Computed values

Formula & Symmetry & Case & Theory & Result \\
\hline
Ag1 Cu1 In1 Ir1 & Pmmm & -0.75% equibiaxial strain in (001) & r2SCAN & density of states within about 0.2 eV of the Fermi level 0.254 states/eV per atom; mean Fermi velocity 7.234 10⁵ m/s; energy relative to the unstrained cell 1.495 meV/atom; mean in-plane stress, positive in tension -1.964 GPa \\
α-tungsten diphosphide & - & +3% [010] uniaxial strain, lateral dimensions fixed & PBEsol & density of states within about 0.2 eV of the Fermi level 0.313 states/eV per atom; energy relative to the unstrained cell 12.55 meV/atom; uniaxial stress, positive in tension 8.969 GPa \\
C3 Ta2 V1 & I4/mmm & -0.75% equibiaxial strain in (001) & revTPSS & density of states within about 0.2 eV of the Fermi level 0.376 states/eV per atom; energy relative to the unstrained cell 3.550 meV/atom; mean in-plane stress, positive in tension -6.644 GPa \\
TiMoAl & F-43m & - & r2SCAN & density of states within about 0.2 eV of the Fermi level 1.413 states/eV per atom; mean Fermi velocity 2.272 10⁵ m/s \\
Ag1 Ca1 Zn1 & C2/m & (001) in-plane biaxial strain of +1.5%, no out-of-plane cell relaxation & PBEsol & density of states within about 0.2 eV of the Fermi level 0.558 states/eV per atom; energy relative to the unstrained cell 3.082 meV/atom; mean in-plane stress, positive in tension 1.876 GPa \\
Cr1 Ga1 P1 & P-62m & ε_[1-100] = +0.8%, uniaxial & PBEsol & density of states within about 0.2 eV of the Fermi level 0.787 states/eV per atom; spin polarisation near the Fermi level -3.49 %; largest spin moment on one atom 0.579 μB; energy relative to the unstrained cell 0.126 meV/atom; uniaxial stress, positive in tension 0.165 GPa \\
Al1 Mo3 Nb3 Pt1 & Pmm2 & ε_[100] = -1%, uniaxial & PBEsol & density of states within about 0.2 eV of the Fermi level 1.135 states/eV per atom; energy relative to the unstrained cell 1.993 meV/atom; uniaxial stress, positive in tension -3.808 GPa \\
Nb1 O4 Ta1 & Cmmm & - & RPBE & density of states within about 0.2 eV of the Fermi level 0.485 states/eV per atom \\
C2 Cu1 N2 S2 & P-1 & - & PBE & density of states within about 0.2 eV of the Fermi level 0.238 states/eV per atom \\
Ba1 Y2 Zr1 & P-6m2 & ε_[1-100] = +1%, uniaxial & r2SCAN & density of states within about 0.2 eV of the Fermi level 1.118 states/eV per atom \\
ZrTaAlC & P-3m1 & - & LDA & density of states within about 0.2 eV of the Fermi level 0.338 states/eV per atom \\
L10 PtPd & - & - & PBEsol & density of states within about 0.2 eV of the Fermi level 1.834 states/eV per atom; mean Fermi velocity 3.355 10⁵ m/s \\
Ba1 Nb3 O6 & R3m & - & PBE & density of states within about 0.2 eV of the Fermi level 0.337 states/eV per atom \\
Mo1 N2 Zr1 & P-6m2 & +1.5% equibiaxial strain in (0001) & r2SCAN & density of states within about 0.2 eV of the Fermi level 0.206 states/eV per atom; mean Fermi velocity 2.277 10⁵ m/s \\
Al5 Ta3 & Pmmm & -2% equibiaxial strain in (001) & PBEsol & density of states within about 0.2 eV of the Fermi level 0.463 states/eV per atom \\
Ba3Al2Si2 & Immm & - & PBEsol & density of states within about 0.2 eV of the Fermi level 0.525 states/eV per atom \\